## yttrium copper silicide YCu2Si2 (space group I4/mmm, tetragonal), (100) surface, 3.9 Å thick film
r2SCAN+SOC results
WF: 4.02 eV

## Mg-Pt-Sn compound MgPtSn (space group P-62m, hexagonal), (10-10) surface, 17.2 Å thick film
DFT-PBEsol results
WF: 4.49 eV

## copper tin phosphide Cu2SnP2 (space group P-3m1, trigonal), (10-11) surface, 5.9 Å thick film
DFT (LDA) results
WF: 5.00 eV

## Ti-Co-Ga compound TiCoGa2, (001) surface slab, thickness: approx. 9 Å, indexing: ordered cell, substitution: In for outermost Ga
DFT (LDA) results
WF: 4.19 eV

## Au-Cu compound AuCu5, (10-10) surface slab, ~12 Å thick ({11-20} of the parent hexagonal lattice), outermost Cu replaced by Zn
DFT-PBEsol results
WF: 4.11 eV

## Rh-Al compound RhAl2 (space group P-62m, hexagonal), (10-10) surface, 12.3 Å thick film
optB88-vdW results
WF: 4.80 eV

## Zr-Ti-Nb compound ZrTi2Nb6 (space group C2/m, monoclinic), (010) surface, 4.6 Å thick film
DFT-PBEsol results
WF: 4.38 eV

## Nb4V2Mo3 (space group P-3m1), (0001) surface, 16.3 Å film
hybrid DFT (HSE06) results
WF: 3.95 eV

## diniobium carbide (10-10) (space group P-3m1, trigonal), 13.5 Å thick film
DFT (LDA) results
WF: 3.56 eV

## Fe3SnGe, (10-11) film, about 8 Å thick (on the ordered crystal's own axes), with Ru for the outermost Fe
hybrid DFT (HSE06) results
remark: doubtful
WF: 4.62 eV

## Nb-W-Mo compound Nb2W6Mo3 (space group C2/m, monoclinic), (100) surface, 14.2 Å thick film
DFT-PBEsol results
WF: 4.26 eV

## Ti-Ta-Mo-Rh compound TiTaMoRh (space group F-43m, cubic), (110) surface, 11.1 Å thick film
HSEsol+SOC results
WF: 4.69 eV

## rubidium osmium fluoride Rb2OsF6 (space group Fm-3m, cubic), (111) surface, 14.9 Å thick film
DFT (LDA) results
WF: 4.29 eV

## calcium rhodium gallium silicide CaRh2GaSi (space group I4mm, tetragonal), (100) surface, 8.2 Å thick film
MS0 results
WF: 4.11 eV

## indium bismuth oxide InBiO2 (space group P6_3/mmc, hexagonal), (10-10) surface, 5.8 Å thick film
DFT-PBEsol results
remark: doubtful
WF: 3.94 eV

## palladium silver fluoride PdAg2F5 (space group C2/c, monoclinic), (100) surface, 10.0 Å thick film
BLYP results
remark: doubtful
WF: 5.39 eV

## Rh-Pt compound Rh3Pt (space group P6_3/mmc, hexagonal), (0001) surface, 6.6 Å thick film
DFT (r2SCAN) results
WF: 5.37 eV

## cesium tantalum bromide Cs2TaBr6 (space group Fm-3m, cubic), (110) surface, 3.8 Å thick film
DFT-PBEsol results
WF: 3.61 eV

## RhPt2Ga2 (space group P-3m1), (10-11) surface, 8.8 Å film
HSE12 results
WF: 5.07 eV

## MgLa2 (space group Cmcm), (100) surface, 7.6 Å film
DFT (r2SCAN) results
WF: 2.77 eV

## La-Pd-Sn compound LaPdSn2 (space group Cmcm, orthorhombic), (100) surface, 9.0 Å thick film
DFT (r2SCAN) results
WF: 3.68 eV

## rock-salt cerium antimonide (110), 11.1 Å thick film
HISS results
remark: doubtful
WF: 3.71 eV

## Mg2AuAg (space group Fm-3m), (110) surface, 18.5 Å film
hybrid DFT (HSE06) results
WF: 4.12 eV

## Ag-Ga compound Ag3Ga2, (0001) surface slab, approximately 11 Å thick, with Sn on the outermost Ga sites
DFT-PBEsol results
remark: doubtful: the cells may differ in a second way, such as a distortion that only some of them made, so their differences needn't come from the stated change
WF: 4.27 eV